Relaxed structures from a DFT study of these cases:
- H2 adsorbed on Cu2O(100) with 5.6 bridging OH per nm² (a model of copper's native oxide), carrying the product of O-H* + MoO2(acac)2 → O-MoO2(acac)* + Hacac
- the reaction MoO2(acac)* + H2 → MoHO2* + Hacac on Cu2O(100) with 5.6 bridging OH per nm² (a model of copper's native oxide), carrying the product of O-H* + MoO2(acac)2 → O-MoO2(acac)* + Hacac
- the reaction MoO2(acac)* + H2 → MoHO(OH)(acac)* on Cu2O(100) with 5.6 bridging OH per nm² (a model of copper's native oxide), carrying the product of O-H* + MoO2(acac)2 → O-MoO2(acac)* + Hacac

They can include metastable forms and reference structures, such as a clean host or a free molecule. Learned potentials proposed many of the starting structures, and made any amorphous part.

A slab (C5Cu64H24MoO44), relaxed in r2SCAN+rVV10 with the first 56 atoms held:
138
Lattice="11.9648 0 0 0 11.9648 0 0 0 27.5" pbc="T T F"
H 2.984 0.804 6.008
H 8.967 0.816 6.012
H 5.975 3.802 6.002
H 11.955 3.81 6.005
H 2.991 6.791 6.003
H 8.97 6.787 6
H -0.001 9.783 6.015
H 5.982 9.79 6.003
O 5.976 2.989 6.521
O 11.957 2.994 6.521
O 2.989 5.976 6.522
O 8.971 5.975 6.521
O 5.98 8.975 6.521
O 11.962 8.967 6.53
O 2.984 11.954 6.526
O 8.966 11.963 6.525
Cu 1.565 0.014 7.71
Cu 4.402 0.014 7.711
Cu 7.549 0.019 7.712
Cu 10.384 0.017 7.71
Cu 1.411 3.013 7.706
Cu 4.558 3.011 7.706
Cu 7.394 3.013 7.707
Cu 10.54 3.014 7.707
Cu 1.57 6.001 7.706
Cu 4.406 5.999 7.708
Cu 7.552 5.999 7.706
Cu 10.388 6.001 7.708
Cu 1.416 8.988 7.714
Cu 4.563 8.997 7.706
Cu 7.397 8.995 7.708
Cu 10.542 8.988 7.713
O 5.975 0.001 8.656
O 2.984 2.988 8.651
O 8.967 2.99 8.653
O 5.98 5.982 8.652
O 11.962 5.983 8.652
O 2.992 8.972 8.655
O 8.968 8.971 8.656
O 11.957 11.963 8.655
Cu 2.983 1.487 9.714
Cu 5.978 1.505 9.71
Cu 8.969 1.488 9.714
Cu 11.958 1.503 9.708
Cu 2.985 4.491 9.708
Cu 5.98 4.481 9.716
Cu 8.97 4.493 9.71
Cu 11.96 4.482 9.714
Cu 2.989 7.469 9.715
Cu 5.978 7.486 9.708
Cu 8.969 7.469 9.718
Cu 11.961 7.485 9.71
Cu 2.986 10.476 9.71
Cu 5.977 10.464 9.718
Cu 8.969 10.476 9.71
Cu 11.958 10.46 9.715
O 0.001 2.989 10.79
O 5.994 2.99 10.795
O 2.989 5.977 10.789
O 9.004 5.978 10.788
O 0.011 8.971 10.789
O 5.937 8.969 10.788
O 2.948 11.962 10.793
O 8.984 11.963 10.789
Cu 7.441 8.964 11.845
Cu 10.479 8.97 11.848
Cu 4.465 11.962 11.836
Cu 1.471 0.005 11.892
Cu 10.433 0.004 11.917
Cu 1.489 2.974 11.871
Cu 4.499 2.973 11.871
Cu 7.495 2.986 11.867
Cu 10.49 2.984 11.884
Cu 1.512 5.971 11.881
Cu 4.489 5.964 11.853
Cu 7.51 5.973 11.853
Cu 10.491 5.974 11.868
Cu 1.486 8.981 11.884
Cu 4.448 8.974 11.873
Cu 7.487 11.962 11.855
O 2.991 2.97 12.929
O 8.995 2.97 12.947
O 0.016 5.966 12.946
O 6.004 5.956 12.897
O 8.965 8.991 12.879
O 5.972 11.947 12.887
O 11.94 0.022 12.967
O 2.966 8.982 12.968
Cu 8.86 1.36 13.843
Cu 5.995 1.563 13.843
Cu 9.007 4.575 13.845
Cu 8.971 7.43 13.839
Cu 5.898 10.347 13.815
Cu 8.876 10.601 13.771
Cu 3.12 1.417 13.902
Cu 0.02 1.588 13.917
Cu 0.036 4.397 13.898
Cu 6.075 4.403 13.867
Cu 3.046 4.543 13.874
Cu 3.031 7.389 13.883
Cu 0.032 7.549 13.876
Cu 5.972 7.516 13.859
Cu 0.002 10.405 13.893
Cu 3.105 10.555 13.911
O 6.033 2.987 15.033
O 9.002 6.011 15.021
O 5.805 8.932 15.006
O 3.207 0.009 15.086
O 0.034 2.999 15.118
O 3.057 5.96 15.059
O 11.96 8.972 15.054
O 8.754 11.929 15.062
H 4.075 0.005 15.522
H 3.893 5.969 15.543
H 9.844 6.05 15.493
H 6.833 2.901 15.571
H 0.881 2.992 15.583
H 0.809 8.983 15.574
H 6.52 9.014 15.659
O 6.053 0.067 16.099
H 6.498 6.06 16.475
H 10.222 3.637 16.628
Mo 7.671 11.704 16.555
O 8.288 1.819 16.784
O 7.79 10.011 16.763
H 8.659 4.405 16.866
H 6.122 5.946 17.11
C 9.421 3.797 17.36
C 8.858 2.468 17.719
H 9.813 4.328 18.225
O 7.818 11.912 18.578
C 8.952 1.971 19.029
C 8.379 0.768 19.399
H 9.426 2.578 19.785
C 8.355 0.319 20.824
H 8.872 11.326 20.905
H 7.321 0.148 21.127
H 8.818 1.044 21.489

A slab (C5Cu64H24MoO44), relaxed in r2SCAN+rVV10 with the first 56 atoms held:
138
Lattice="11.9648 0 0 0 11.9648 0 0 0 27.5" pbc="T T F"
H 2.984 0.804 6.008
H 8.967 0.816 6.012
H 5.975 3.802 6.002
H 11.955 3.81 6.005
H 2.991 6.791 6.003
H 8.97 6.787 6
H -0.001 9.783 6.015
H 5.982 9.79 6.003
O 5.976 2.989 6.521
O 11.957 2.994 6.521
O 2.989 5.976 6.522
O 8.971 5.975 6.521
O 5.98 8.975 6.521
O 11.962 8.967 6.53
O 2.984 11.954 6.526
O 8.966 11.963 6.525
Cu 1.565 0.014 7.71
Cu 4.402 0.014 7.711
Cu 7.549 0.019 7.712
Cu 10.384 0.017 7.71
Cu 1.411 3.013 7.706
Cu 4.558 3.011 7.706
Cu 7.394 3.013 7.707
Cu 10.54 3.014 7.707
Cu 1.57 6.001 7.706
Cu 4.406 5.999 7.708
Cu 7.552 5.999 7.706
Cu 10.388 6.001 7.708
Cu 1.416 8.988 7.714
Cu 4.563 8.997 7.706
Cu 7.397 8.995 7.708
Cu 10.542 8.988 7.713
O 5.975 0.001 8.656
O 2.984 2.988 8.651
O 8.967 2.99 8.653
O 5.98 5.982 8.652
O 11.962 5.983 8.652
O 2.992 8.972 8.655
O 8.968 8.971 8.656
O 11.957 11.963 8.655
Cu 2.983 1.487 9.714
Cu 5.978 1.505 9.71
Cu 8.969 1.488 9.714
Cu 11.958 1.503 9.708
Cu 2.985 4.491 9.708
Cu 5.98 4.481 9.716
Cu 8.97 4.493 9.71
Cu 11.96 4.482 9.714
Cu 2.989 7.469 9.715
Cu 5.978 7.486 9.708
Cu 8.969 7.469 9.718
Cu 11.961 7.485 9.71
Cu 2.986 10.476 9.71
Cu 5.977 10.464 9.718
Cu 8.969 10.476 9.71
Cu 11.958 10.46 9.715
O 0.017 2.988 10.789
O 5.958 2.99 10.792
O 3.024 5.976 10.789
O 8.974 5.98 10.79
O 5.962 8.968 10.791
O 11.906 8.971 10.789
O 2.97 11.962 10.794
O 9.019 11.963 10.787
Cu 7.462 3.012 11.846
Cu 10.476 5.979 11.848
Cu 1.443 8.978 11.843
Cu 4.447 8.979 11.844
Cu 4.495 11.958 11.83
Cu 7.526 11.959 11.85
Cu 10.481 0.013 11.894
Cu 1.499 2.964 11.88
Cu 4.48 2.962 11.887
Cu 10.485 3.017 11.854
Cu 4.509 5.948 11.878
Cu 1.527 5.971 11.853
Cu 7.503 5.969 11.885
Cu 7.427 8.968 11.905
Cu 10.427 8.96 11.881
Cu 1.498 11.963 11.9
O 8.973 3.055 12.895
O 0.017 5.968 12.9
O 2.935 8.976 12.902
O 6.014 11.922 12.867
O 11.963 0.015 12.972
O 2.988 2.946 12.962
O 6.012 5.929 12.951
O 8.936 8.983 12.961
Cu 8.924 1.451 13.796
Cu 2.949 7.39 13.839
Cu 0.029 7.542 13.847
Cu 5.776 10.344 13.825
Cu 9.059 10.615 13.804
Cu 3.112 1.382 13.917
Cu 6.03 1.493 13.886
Cu 0.005 1.588 13.913
Cu 0.031 4.411 13.873
Cu 6.01 4.368 13.911
Cu 2.971 4.537 13.878
Cu 9.057 4.614 13.861
Cu 9.066 7.419 13.91
Cu 5.795 7.487 13.884
Cu 0.014 10.396 13.894
Cu 3.061 10.537 13.876
O 8.976 0.067 14.995
O 2.907 5.975 15.04
O 5.435 8.911 14.972
O 0.048 8.95 15.049
O 5.943 2.927 15.053
O 11.936 3.016 15.08
O 9.122 5.998 15.092
O 3.192 11.927 15.091
H 9.988 5.991 15.52
H 0.91 8.948 15.486
H 4.069 11.893 15.505
H 0.767 3.008 15.625
H 3.715 5.993 15.569
H 6.677 2.918 15.679
H 6.03 9.029 15.731
O 6.352 11.619 15.789
H 6.946 6.916 16.414
Mo 7.954 11.459 16.443
H 8.612 3.583 16.455
H 8.526 3.003 16.92
O 7.445 9.518 16.91
O 9.838 10.656 17.118
C 8.078 8.452 17.323
C 7.216 7.24 17.426
C 10.251 9.546 17.547
H 0.301 10.229 17.525
C 9.418 8.412 17.635
O 8.001 0.636 17.691
H 7.728 6.417 17.918
H 0.119 8.49 17.929
H 6.293 7.487 17.955
H 9.836 7.479 17.985
C 11.66 9.487 18.042
H 11.658 9.736 19.107

A slab (C5Cu64H22MoO44), relaxed in r2SCAN+rVV10 with the first 56 atoms held:
136
Lattice="11.9648 0 0 0 11.9648 0 0 0 27.5" pbc="T T F"
H 2.984 0.804 6.008
H 8.967 0.816 6.012
H 5.975 3.802 6.002
H 11.955 3.81 6.005
H 2.991 6.791 6.003
H 8.97 6.787 6
H -0.001 9.783 6.015
H 5.982 9.79 6.003
O 5.976 2.989 6.521
O 11.957 2.994 6.521
O 2.989 5.976 6.522
O 8.971 5.975 6.521
O 5.98 8.975 6.521
O 11.962 8.967 6.53
O 2.984 11.954 6.526
O 8.966 11.963 6.525
Cu 1.565 0.014 7.71
Cu 4.402 0.014 7.711
Cu 7.549 0.019 7.712
Cu 10.384 0.017 7.71
Cu 1.411 3.013 7.706
Cu 4.558 3.011 7.706
Cu 7.394 3.013 7.707
Cu 10.54 3.014 7.707
Cu 1.57 6.001 7.706
Cu 4.406 5.999 7.708
Cu 7.552 5.999 7.706
Cu 10.388 6.001 7.708
Cu 1.416 8.988 7.714
Cu 4.563 8.997 7.706
Cu 7.397 8.995 7.708
Cu 10.542 8.988 7.713
O 5.975 0.001 8.656
O 2.984 2.988 8.651
O 8.967 2.99 8.653
O 5.98 5.982 8.652
O 11.962 5.983 8.652
O 2.992 8.972 8.655
O 8.968 8.971 8.656
O 11.957 11.963 8.655
Cu 2.983 1.487 9.714
Cu 5.978 1.505 9.71
Cu 8.969 1.488 9.714
Cu 11.958 1.503 9.708
Cu 2.985 4.491 9.708
Cu 5.98 4.481 9.716
Cu 8.97 4.493 9.71
Cu 11.96 4.482 9.714
Cu 2.989 7.469 9.715
Cu 5.978 7.486 9.708
Cu 8.969 7.469 9.718
Cu 11.961 7.485 9.71
Cu 2.986 10.476 9.71
Cu 5.977 10.464 9.718
Cu 8.969 10.476 9.71
Cu 11.958 10.46 9.715
O 0.021 2.988 10.789
O 5.955 2.99 10.793
O 3.02 5.976 10.79
O 8.972 5.98 10.791
O 5.963 8.969 10.791
O 11.913 8.971 10.79
O 2.966 11.962 10.794
O 9.022 11.963 10.785
Cu 7.526 0 11.842
Cu 7.459 3.022 11.846
Cu 1.447 8.981 11.848
Cu 4.45 8.983 11.847
Cu 4.492 11.962 11.826
Cu 10.485 0.01 11.891
Cu 1.501 2.964 11.883
Cu 4.478 2.964 11.891
Cu 10.49 3.028 11.853
Cu 4.504 5.95 11.881
Cu 1.523 5.975 11.855
Cu 7.498 5.973 11.885
Cu 10.472 5.983 11.851
Cu 7.429 8.963 11.903
Cu 10.433 8.954 11.881
Cu 1.495 11.962 11.901
O 8.974 3.077 12.888
O 0.014 5.976 12.904
O 2.939 8.983 12.908
O 6.014 11.935 12.858
O 11.962 0.012 12.975
O 2.987 2.948 12.967
O 6.008 5.931 12.952
O 8.94 8.968 12.958
Cu 8.923 1.473 13.782
Cu 2.954 7.397 13.843
Cu 5.792 10.356 13.818
Cu 9.047 10.604 13.792
Cu 3.13 1.385 13.922
Cu 6.029 1.503 13.884
Cu 11.962 1.589 13.909
Cu 0.028 4.417 13.874
Cu 6.017 4.374 13.92
Cu 2.972 4.541 13.881
Cu 9.034 4.615 13.888
Cu 9.05 7.41 13.919
Cu 0.024 7.546 13.855
Cu 5.81 7.492 13.888
Cu 0.01 10.393 13.899
Cu 3.08 10.543 13.882
O 8.975 0.072 14.961
O 2.912 5.98 15.041
O 5.464 8.923 14.97
O 5.943 2.933 15.06
O 11.929 3.018 15.075
O 9.085 6 15.115
O 0.042 8.953 15.06
O 3.224 11.932 15.096
H 0.904 8.948 15.497
H 4.106 11.899 15.5
H 0.758 3.007 15.623
H 3.72 5.996 15.569
H 9.944 5.989 15.557
H 6.665 2.909 15.699
H 6.057 9.048 15.73
O 6.347 11.652 15.771
Mo 7.952 11.519 16.428
H 6.982 6.962 16.466
O 7.447 9.584 16.936
O 9.829 10.741 17.137
C 8.087 8.527 17.359
C 7.231 7.311 17.475
H 0.306 10.299 17.489
O 7.996 0.746 17.627
C 10.252 9.635 17.568
C 9.428 8.496 17.665
H 7.742 6.502 17.992
H 6.299 7.561 17.984
H 9.854 7.569 18.021
H 0.118 8.588 17.993
C 11.665 9.592 18.052
H 11.675 9.904 19.101

A slab (Cu64H16MoO42), relaxed in r2SCAN+rVV10 with the first 56 atoms held:
123
Lattice="11.9648 0 0 0 11.9648 0 0 0 27.5" pbc="T T F"
H 2.984 0.804 6.008
H 8.967 0.816 6.012
H 5.975 3.802 6.002
H 11.955 3.81 6.005
H 2.991 6.791 6.003
H 8.97 6.787 6
H -0.001 9.783 6.015
H 5.982 9.79 6.003
O 5.976 2.989 6.521
O 11.957 2.994 6.521
O 2.989 5.976 6.522
O 8.971 5.975 6.521
O 5.98 8.975 6.521
O 11.962 8.967 6.53
O 2.984 11.954 6.526
O 8.966 11.963 6.525
Cu 1.565 0.014 7.71
Cu 4.402 0.014 7.711
Cu 7.549 0.019 7.712
Cu 10.384 0.017 7.71
Cu 1.411 3.013 7.706
Cu 4.558 3.011 7.706
Cu 7.394 3.013 7.707
Cu 10.54 3.014 7.707
Cu 1.57 6.001 7.706
Cu 4.406 5.999 7.708
Cu 7.552 5.999 7.706
Cu 10.388 6.001 7.708
Cu 1.416 8.988 7.714
Cu 4.563 8.997 7.706
Cu 7.397 8.995 7.708
Cu 10.542 8.988 7.713
O 5.975 0.001 8.656
O 2.984 2.988 8.651
O 8.967 2.99 8.653
O 5.98 5.982 8.652
O 11.962 5.983 8.652
O 2.992 8.972 8.655
O 8.968 8.971 8.656
O 11.957 11.963 8.655
Cu 2.983 1.487 9.714
Cu 5.978 1.505 9.71
Cu 8.969 1.488 9.714
Cu 11.958 1.503 9.708
Cu 2.985 4.491 9.708
Cu 5.98 4.481 9.716
Cu 8.97 4.493 9.71
Cu 11.96 4.482 9.714
Cu 2.989 7.469 9.715
Cu 5.978 7.486 9.708
Cu 8.969 7.469 9.718
Cu 11.961 7.485 9.71
Cu 2.986 10.476 9.71
Cu 5.977 10.464 9.718
Cu 8.969 10.476 9.71
Cu 11.958 10.46 9.715
O 0.003 2.988 10.786
O 5.944 2.988 10.79
O 2.97 5.977 10.785
O 8.997 5.98 10.789
O 5.953 8.969 10.792
O 11.903 8.972 10.792
O 3.028 11.962 10.795
O 9.009 11.962 10.791
Cu 10.473 3.04 11.849
Cu 4.468 5.957 11.849
Cu 7.499 5.976 11.849
Cu 4.435 8.979 11.84
Cu 1.539 0.004 11.876
Cu 10.483 0.003 11.885
Cu 1.481 2.972 11.879
Cu 4.458 2.972 11.877
Cu 7.442 3.023 11.851
Cu 1.489 5.991 11.872
Cu 10.473 5.996 11.884
Cu 1.431 8.996 11.86
Cu 7.429 8.961 11.889
Cu 10.414 8.961 11.875
Cu 4.535 11.954 11.865
Cu 7.524 11.957 11.862
O 0.029 0.028 12.927
O 8.959 3.079 12.887
O 5.988 5.938 12.884
O 2.932 9.006 12.909
O 6.046 11.922 12.933
O 2.968 2.964 12.956
O 0.004 6.006 12.952
O 8.926 8.98 12.962
Cu 8.997 1.483 13.786
Cu 2.914 7.422 13.847
Cu 5.795 7.485 13.84
Cu 5.796 10.331 13.84
Cu 9.099 10.591 13.841
Cu 3.1 1.403 13.914
Cu 5.932 1.538 13.881
Cu 11.929 1.595 13.881
Cu 5.918 4.397 13.871
Cu 11.937 4.434 13.895
Cu 2.932 4.554 13.874
Cu 8.934 4.614 13.892
Cu 8.926 7.404 13.907
Cu 11.893 7.578 13.893
Cu 11.884 10.431 13.876
Cu 3.072 10.555 13.89
O 9.034 0.087 14.966
O 5.752 2.979 15.028
O 2.824 5.997 15.023
O 5.502 8.892 14.979
O 11.729 9.013 15.044
O 11.815 3.008 15.058
O 8.827 6 15.102
O 3.161 11.952 15.091
H 3.585 6.012 15.616
H 4.006 11.942 15.566
H 0.59 2.995 15.677
H 6.423 2.97 15.72
H 9.593 6.002 15.689
H 6.162 8.915 15.686
H 0.476 9.031 15.696
H 7.84 9.587 16.154
O 6.295 11.874 16.162
Mo 7.915 11.308 16.262
O 8.573 11.552 17.8

A slab (Cu64H16MoO42), relaxed in r2SCAN+rVV10 with the first 56 atoms held:
123
Lattice="11.9648 0 0 0 11.9648 0 0 0 27.5" pbc="T T F"
H 2.984 0.804 6.008
H 8.967 0.816 6.012
H 5.975 3.802 6.002
H 11.955 3.81 6.005
H 2.991 6.791 6.003
H 8.97 6.787 6
H -0.001 9.783 6.015
H 5.982 9.79 6.003
O 5.976 2.989 6.521
O 11.957 2.994 6.521
O 2.989 5.976 6.522
O 8.971 5.975 6.521
O 5.98 8.975 6.521
O 11.962 8.967 6.53
O 2.984 11.954 6.526
O 8.966 11.963 6.525
Cu 1.565 0.014 7.71
Cu 4.402 0.014 7.711
Cu 7.549 0.019 7.712
Cu 10.384 0.017 7.71
Cu 1.411 3.013 7.706
Cu 4.558 3.011 7.706
Cu 7.394 3.013 7.707
Cu 10.54 3.014 7.707
Cu 1.57 6.001 7.706
Cu 4.406 5.999 7.708
Cu 7.552 5.999 7.706
Cu 10.388 6.001 7.708
Cu 1.416 8.988 7.714
Cu 4.563 8.997 7.706
Cu 7.397 8.995 7.708
Cu 10.542 8.988 7.713
O 5.975 0.001 8.656
O 2.984 2.988 8.651
O 8.967 2.99 8.653
O 5.98 5.982 8.652
O 11.962 5.983 8.652
O 2.992 8.972 8.655
O 8.968 8.971 8.656
O 11.957 11.963 8.655
Cu 2.983 1.487 9.714
Cu 5.978 1.505 9.71
Cu 8.969 1.488 9.714
Cu 11.958 1.503 9.708
Cu 2.985 4.491 9.708
Cu 5.98 4.481 9.716
Cu 8.97 4.493 9.71
Cu 11.96 4.482 9.714
Cu 2.989 7.469 9.715
Cu 5.978 7.486 9.708
Cu 8.969 7.469 9.718
Cu 11.961 7.485 9.71
Cu 2.986 10.476 9.71
Cu 5.977 10.464 9.718
Cu 8.969 10.476 9.71
Cu 11.958 10.46 9.715
O 5.968 2.989 10.792
O 11.937 2.989 10.785
O 3.027 5.977 10.792
O 8.952 5.978 10.792
O 5.963 8.971 10.791
O 11.935 8.971 10.79
O 2.991 11.962 10.793
O 8.989 11.962 10.789
Cu 4.462 2.99 11.848
Cu 1.52 5.978 11.847
Cu 4.457 8.963 11.847
Cu 1.468 2.991 11.852
Cu 7.449 2.994 11.879
Cu 10.447 3.005 11.86
Cu 4.506 5.973 11.896
Cu 7.481 5.973 11.893
Cu 10.451 5.978 11.856
Cu 10.442 8.948 11.861
Cu 1.465 8.965 11.857
Cu 7.443 8.957 11.878
Cu 1.496 11.959 11.866
Cu 4.493 11.96 11.858
Cu 7.51 11.959 11.873
Cu 10.465 11.96 11.881
O 2.965 2.991 12.913
O 8.953 2.987 12.934
O 0.005 5.982 12.889
O 2.963 8.963 12.917
O 8.947 8.96 12.933
O 0 11.959 12.939
O 6.006 11.957 12.918
O 6.003 5.969 12.979
Cu 9.055 1.376 13.814
Cu 9.057 10.572 13.811
Cu 2.939 1.418 13.865
Cu 5.788 1.553 13.858
Cu 11.941 1.573 13.875
Cu 5.865 4.403 13.925
Cu 11.944 4.423 13.856
Cu 2.937 4.562 13.869
Cu 8.957 4.554 13.891
Cu 2.934 7.391 13.87
Cu 8.952 7.395 13.891
Cu 5.858 7.539 13.919
Cu 11.94 7.538 13.861
Cu 5.782 10.394 13.853
Cu 11.935 10.383 13.878
Cu 2.937 10.537 13.866
O 5.574 2.96 15.022
O 11.859 3.006 15.036
O 5.562 8.983 15.013
O 11.843 8.953 15.043
O 2.835 11.961 15.041
O 8.987 11.955 15.044
O 2.837 5.976 15.057
O 8.88 5.974 15.064
H 0.66 3.005 15.622
H 3.611 5.977 15.633
H 0.639 8.956 15.636
H 3.596 11.961 15.635
H 9.646 5.976 15.651
H 6.182 2.827 15.766
H 6.169 9.114 15.757
Mo 8.024 11.939 16.613
O 7.1 10.526 16.846
O 7.081 1.37 16.863
H 9.164 11.937 17.896

A slab (C5Cu64H24MoO44), relaxed in r2SCAN+rVV10 with the first 56 atoms held:
138
Lattice="11.9648 0 0 0 11.9648 0 0 0 27.5" pbc="T T F"
H 2.984 0.804 6.008
H 8.967 0.816 6.012
H 5.975 3.802 6.002
H 11.955 3.81 6.005
H 2.991 6.791 6.003
H 8.97 6.787 6
H -0.001 9.783 6.015
H 5.982 9.79 6.003
O 5.976 2.989 6.521
O 11.957 2.994 6.521
O 2.989 5.976 6.522
O 8.971 5.975 6.521
O 5.98 8.975 6.521
O 11.962 8.967 6.53
O 2.984 11.954 6.526
O 8.966 11.963 6.525
Cu 1.565 0.014 7.71
Cu 4.402 0.014 7.711
Cu 7.549 0.019 7.712
Cu 10.384 0.017 7.71
Cu 1.411 3.013 7.706
Cu 4.558 3.011 7.706
Cu 7.394 3.013 7.707
Cu 10.54 3.014 7.707
Cu 1.57 6.001 7.706
Cu 4.406 5.999 7.708
Cu 7.552 5.999 7.706
Cu 10.388 6.001 7.708
Cu 1.416 8.988 7.714
Cu 4.563 8.997 7.706
Cu 7.397 8.995 7.708
Cu 10.542 8.988 7.713
O 5.975 0.001 8.656
O 2.984 2.988 8.651
O 8.967 2.99 8.653
O 5.98 5.982 8.652
O 11.962 5.983 8.652
O 2.992 8.972 8.655
O 8.968 8.971 8.656
O 11.957 11.963 8.655
Cu 2.983 1.487 9.714
Cu 5.978 1.505 9.71
Cu 8.969 1.488 9.714
Cu 11.958 1.503 9.708
Cu 2.985 4.491 9.708
Cu 5.98 4.481 9.716
Cu 8.97 4.493 9.71
Cu 11.96 4.482 9.714
Cu 2.989 7.469 9.715
Cu 5.978 7.486 9.708
Cu 8.969 7.469 9.718
Cu 11.961 7.485 9.71
Cu 2.986 10.476 9.71
Cu 5.977 10.464 9.718
Cu 8.969 10.476 9.71
Cu 11.958 10.46 9.715
O 0.013 2.989 10.789
O 5.958 2.99 10.793
O 3.025 5.976 10.789
O 8.963 5.98 10.79
O 5.961 8.969 10.79
O 11.906 8.971 10.789
O 2.974 11.963 10.794
O 9.028 11.962 10.786
Cu 4.501 0 11.825
Cu 1.525 5.976 11.848
Cu 10.466 5.981 11.846
Cu 1.441 8.979 11.845
Cu 4.444 8.98 11.841
Cu 10.495 0.006 11.888
Cu 1.494 2.967 11.883
Cu 4.48 2.968 11.888
Cu 7.459 3.001 11.851
Cu 10.482 3.012 11.856
Cu 4.507 5.946 11.883
Cu 7.492 5.966 11.887
Cu 7.425 8.966 11.905
Cu 10.426 8.953 11.881
Cu 1.504 11.962 11.9
Cu 7.538 11.961 11.852
O 8.97 3.03 12.901
O 0.012 5.98 12.891
O 2.935 8.979 12.902
O 6.021 11.935 12.859
O 0.008 0.011 12.973
O 2.986 2.955 12.96
O 6.006 5.926 12.96
O 8.934 8.969 12.962
Cu 8.978 1.43 13.81
Cu 2.946 7.394 13.841
Cu 5.782 10.355 13.81
Cu 9.105 10.594 13.808
Cu 3.122 1.391 13.912
Cu 6.05 1.494 13.896
Cu 11.932 1.605 13.884
Cu 0.006 4.429 13.869
Cu 6.033 4.366 13.922
Cu 2.961 4.544 13.881
Cu 9.026 4.583 13.878
Cu 9.044 7.402 13.908
Cu 0.023 7.542 13.854
Cu 5.791 7.495 13.88
Cu 0.009 10.385 13.889
Cu 3.065 10.543 13.872
O 9.063 0.041 15.005
O 2.898 5.981 15.043
O 5.431 8.928 14.959
O 5.973 2.927 15.067
O 11.871 3.028 15.063
O 9.07 5.98 15.091
O 0.035 8.948 15.057
O 3.208 11.936 15.086
H 9.922 5.97 15.544
H 0.895 8.949 15.5
H 4.087 11.901 15.496
H 0.68 3.003 15.638
H 3.705 5.996 15.573
H 6.707 2.907 15.693
H 6.026 9.051 15.718
O 6.415 11.643 15.767
H 1.037 0.31 16.408
H 6.881 6.912 16.387
Mo 8.007 11.446 16.438
H 0.321 0.367 16.619
O 7.426 9.518 16.897
O 9.854 10.576 17.136
C 8.016 8.432 17.317
C 7.115 7.247 17.406
C 9.349 8.346 17.646
C 10.221 9.451 17.568
H 0.287 10.089 17.63
O 8.07 0.622 17.684
H 7.584 6.419 17.932
H 6.178 7.526 17.89
H 0.057 8.333 17.905
H 9.731 7.401 18.004
C 11.62 9.329 18.082
H 11.603 9.497 19.164
